Relaxed structures from a DFT study of atomic Mo adsorbed on Si-terminated Mo3Si(110) precovered with 14.8 Si per nm²

They can include metastable forms and reference structures, such as a clean host or a free molecule. Learned potentials proposed many of the starting structures, and made any amorphous part.

A slab (Mo49Si44), relaxed in rev-vdW-DF2 with the first 32 atoms held:
93
Lattice="11.9807 0 0 -3.9936 11.2955 0 0 0 22.5" pbc="T T F"
Si 5.99 0 6
Si 9.984 1.412 6
Si 1.997 2.824 6
Si 5.99 4.236 6
Si -1.997 5.648 6
Si 1.997 7.06 6
Si 5.99 8.472 6
Si -1.997 9.884 6
Mo 0.499 0.706 6.865
Mo 3.494 0.706 6.865
Mo -0.499 3.53 6.865
Mo 8.486 3.53 6.865
Mo 4.493 6.354 6.865
Mo 7.488 6.354 6.865
Mo 0.499 9.178 6.865
Mo 3.494 9.178 6.865
Mo 7.987 0.706 7.729
Mo 5.99 2.118 7.729
Mo 3.994 3.53 7.729
Mo 1.997 4.942 7.729
Mo 0 6.354 7.729
Mo -1.997 7.766 7.729
Mo 7.987 9.178 7.729
Mo 5.99 10.589 7.729
Mo 1.498 2.118 8.594
Mo 10.483 2.118 8.594
Mo 6.489 4.942 8.594
Mo 9.485 4.942 8.594
Mo 2.496 7.766 8.594
Mo 5.491 7.766 8.594
Mo -1.498 10.589 8.594
Mo 1.498 10.589 8.594
Si 0 0.007 9.446
Si 3.988 1.404 9.439
Si 4.008 5.65 9.446
Si -0.005 8.489 9.433
Si 3.994 9.887 9.426
Si 7.996 2.831 9.474
Si -0.009 4.22 9.467
Si 7.992 7.05 9.467
Mo 9.445 0.657 10.297
Mo 6.531 0.757 10.311
Mo 5.471 3.5 10.317
Mo 2.529 3.609 10.334
Mo 1.456 6.278 10.314
Mo -1.451 6.388 10.305
Mo -2.536 9.11 10.336
Mo 6.554 9.219 10.286
Mo 1.972 0.694 11.108
Mo 4.01 7.772 11.055
Mo 1.996 9.159 11.081
Mo -0.004 2.116 11.179
Mo 9.973 3.531 11.173
Mo 7.998 4.96 11.171
Mo 6.016 6.386 11.201
Mo -0.009 10.588 11.223
Mo 4.38 2.02 12.094
Mo -0.388 7.864 12.093
Mo 4.407 10.451 12.139
Mo 3.62 5.1 12.208
Mo 7.582 10.647 12.172
Mo 7.528 2.18 12.26
Mo 0.47 4.859 12.299
Mo 8.475 7.651 12.315
Si 1.984 7.028 12.635
Si 6.013 8.565 12.622
Si 6.068 0.048 12.692
Si 9.939 1.226 12.693
Si 2.099 2.91 12.735
Si 5.985 4.134 12.742
Si -1.877 5.734 12.74
Si -2.086 9.818 12.733
Si 2.843 9.093 13.533
Si 0.806 1.086 13.639
Si -0.829 3.127 13.626
Si 3.156 0.487 13.681
Si 0.472 9.722 13.741
Si 8.81 3.789 13.753
Si 7.524 5.812 13.802
Si 5.166 6.411 13.758
Si 5.791 1.772 14.33
Si 4.184 3.496 14.319
Si -1.469 8.235 14.45
Si 2.229 4.72 14.523
Si 0.438 6.73 14.483
Si 7.437 9.165 14.47
Si 8.801 0.187 14.566
Mo 3.097 7.073 14.806
Si 4.915 8.972 14.832
Si 11.196 0.121 15.059
Si 7.839 2.226 15.324
Si 0.022 4.525 15.304
Si 8.531 7.314 15.358

A slab (Mo49Si44), relaxed in rev-vdW-DF2 with the first 32 atoms held:
93
Lattice="11.9807 0 0 -3.9936 11.2955 0 0 0 22.5" pbc="T T F"
Si 5.99 0 6
Si 9.984 1.412 6
Si 1.997 2.824 6
Si 5.99 4.236 6
Si -1.997 5.648 6
Si 1.997 7.06 6
Si 5.99 8.472 6
Si -1.997 9.884 6
Mo 0.499 0.706 6.865
Mo 3.494 0.706 6.865
Mo -0.499 3.53 6.865
Mo 8.486 3.53 6.865
Mo 4.493 6.354 6.865
Mo 7.488 6.354 6.865
Mo 0.499 9.178 6.865
Mo 3.494 9.178 6.865
Mo 7.987 0.706 7.729
Mo 5.99 2.118 7.729
Mo 3.994 3.53 7.729
Mo 1.997 4.942 7.729
Mo 0 6.354 7.729
Mo -1.997 7.766 7.729
Mo 7.987 9.178 7.729
Mo 5.99 10.589 7.729
Mo 1.498 2.118 8.594
Mo 10.483 2.118 8.594
Mo 6.489 4.942 8.594
Mo 9.485 4.942 8.594
Mo 2.496 7.766 8.594
Mo 5.491 7.766 8.594
Mo -1.498 10.589 8.594
Mo 1.498 10.589 8.594
Si 3.99 1.395 9.438
Si -0.015 4.221 9.44
Si 4.007 5.656 9.441
Si -0.011 8.485 9.443
Si 4.003 9.878 9.432
Si 7.985 11.292 9.444
Si 7.985 2.822 9.47
Si 7.991 7.064 9.472
Mo 9.426 0.657 10.304
Mo 6.527 0.755 10.332
Mo 5.481 3.484 10.31
Mo 2.538 3.599 10.292
Mo 1.465 6.298 10.296
Mo -1.465 6.413 10.319
Mo 6.529 9.22 10.312
Mo -2.519 9.123 10.353
Mo 1.995 0.69 11.141
Mo -0.004 2.092 11.139
Mo 3.959 7.761 11.137
Mo 1.995 9.174 11.059
Mo 9.953 3.517 11.159
Mo 7.971 4.952 11.169
Mo 5.982 6.371 11.164
Mo 0.009 10.578 11.23
Mo 4.382 2.021 12.072
Mo 0.403 4.772 12.096
Mo 7.595 10.688 12.149
Mo 3.629 5.101 12.153
Mo -0.378 7.894 12.156
Mo 4.398 10.455 12.155
Mo 7.516 2.2 12.328
Mo 8.397 7.67 12.266
Si 6.085 0.069 12.746
Si 9.97 1.256 12.669
Si 2.1 2.987 12.665
Si -1.929 5.773 12.723
Si 1.911 6.861 12.729
Si 5.987 8.57 12.678
Si 5.921 4.143 12.768
Si -2.068 9.78 12.799
Si 3.007 8.885 13.535
Si -1.036 3.276 13.614
Si 3.126 0.521 13.7
Si 0.819 1.123 13.652
Si 5.147 6.518 13.733
Si 8.653 3.877 13.847
Si 0.553 9.881 13.783
Si 7.472 5.925 13.864
Si 5.533 1.934 14.341
Si -0.045 5.887 14.317
Si 3.851 3.717 14.389
Si 7.54 9.289 14.387
Si 8.584 0.448 14.461
Si -1.273 8.178 14.583
Si 1.015 3.653 14.741
Si 3.104 6.012 14.778
Si 4.947 9.379 14.847
Si 11.045 0.233 14.932
Mo 1.213 7.853 14.881
Si 8.576 7.453 15.328
Si 7.586 2.35 15.385
